Simulation summary

Compound; Symmetry; System; Theory; Remark; Result
NiAg; R3̄m, no. 166; -; DFT-PBE; doubtful; "density of states within about 0.4 eV of the Fermi level 1.066 states/eV per atom; spin polarisation near the Fermi level -27.14 %"
InAl₂N₂P; P3m1, no. 156; neutral P-on-N antisite defect (next to 1 Al), 24 atoms/cell; DFT (LDA); -; density of states within about 0.4 eV of the Fermi level 0.063 states/eV per atom
Zr₂AlN MAX phase; -; neutral Zr monovacancy, 32 atoms/cell; DFT-PBEsol; -; density of states within about 0.4 eV of the Fermi level 0.388 states/eV per atom
Si2CGe; P3m1; -; RPBE; -; density of states within about 0.4 eV of the Fermi level 0.146 states/eV per atom
YPtGa3; I-4m2; Zn substituting for Ga (5-fold site), 1 in 15; DFT (r2SCAN); -; density of states within about 0.4 eV of the Fermi level 0.396 states/eV per atom
ordered Hf₀.₆Zr₀.₄N; C2/m, no. 12; neutral N self-interstitial, 30 atoms/cell; DFT-PBEsol; -; density of states within about 0.4 eV of the Fermi level 0.258 states/eV per atom
A15 V3Ga; Pm-3n; -; DFT-PBE; doubtful; "density of states within about 0.4 eV of the Fermi level 1.464 states/eV per atom; spin polarisation near the Fermi level -6.75 %"
TaWSe₃Te; P3m1, no. 156; neutral Te monovacancy, 24 atoms/cell; DFT (r2SCAN); doubtful; density of states within about 0.4 eV of the Fermi level 0.438 states/eV per atom
cubic perovskite BaMoO₃; Pm3̄m, no. 221; neutral Mo monovacancy, 40 atoms/cell; DFT (r2SCAN); doubtful; density of states within about 0.4 eV of the Fermi level 0.361 states/eV per atom
HfZr₂CN₂; P3m1, no. 156; -; DFT-PBEsol; -; density of states within about 0.4 eV of the Fermi level 0.279 states/eV per atom
Ti₃Ta₃C₄Si₂; P3m1, no. 156; substitutional vanadium impurity at the Ta site (site 3 of 3), on 1 of 12 sublattice sites; DFT (r2SCAN); -; density of states within about 0.4 eV of the Fermi level 0.347 states/eV per atom
WRuN; P4/nmm; C substituting for N, 12.5% C; revTPSS; -; density of states within about 0.4 eV of the Fermi level 0.606 states/eV per atom